formula	symmetry	case	method	remark	surface energy [J/m²]
(100)-oriented Rh5Ge2Si surface	Pbam, no. 55	10.7 Å film	DFT-HSE06	doubtful: it includes the strain energy of another functional's geometry	1.81
AgTlO2	R-3m	(11-20) surface, 12.0 Å film	SevenNet-0 (machine-learned potential)	-	0.47
MgLaNi2Ga2	P-3m1	(11-20) surface, 8.4 Å film	TM	doubtful: it includes the strain energy of another functional's geometry	1.54
(100)-oriented ordered Sc0.5Al0.5N surface	P4/nmm, no. 129	12.3 Å film	optB88-vdW	doubtful: it includes the strain energy of another functional's geometry	2.66
CuIn2Se3Cl	Cm	(010) surface, 10.2 Å film	r2SCAN+D3(BJ)-ATM	doubtful: it includes the strain energy of another functional's geometry	0.52
(110)-oriented NbPdSi surface	Pnma, no. 62	9.7 Å film	DFT-r2SCAN	-	2.34
AlSb	P42/mnm	(100) surface, 7.5 Å film	PBEsol+D3(BJ)	doubtful: it includes the strain energy of another functional's geometry	0.36
(110)-oriented Ti5Pd surface	P4/mmm, no. 123	8.2 Å film	MS1	doubtful: it includes the strain energy of another functional's geometry	1.85
La3B2N4	Immm	(100) surface, 5.4 Å film	N12	doubtful: it includes the strain energy of another functional's geometry	1.21
RaAg2SnS4	I222	(010) surface, 10.8 Å film	DFT-PBEsol	-	0.28
(010)-oriented Cs2TlAs surface	P21/m, no. 11	7.5 Å film	DFT-PBEsol	-	0.23
(100)-oriented CaCoSi surface	P4/nmm, no. 129	13.5 Å film	DFT-PBEsol	-	1.41